Simulation summary

crystal	system	method	remark	surface-normal component of the infrared intensity per cell [km/mol]
Si(001)(2×1)-Cl	band of the antisymmetric Si-Cl stretch of Cl bonded to Si (2 modes per cell) at the reacting site after the step SiCl2(g) + Cl* → SiCl3* (at a surface Si atom), 2.4 nm² cell	rev-vdW-DF2	not checked against measurements; the product may have lower forms	31